Computed values

r2SCAN+rVV10 run on CPN3 (R-3c) finished: calculated energy gap = 0.3 eV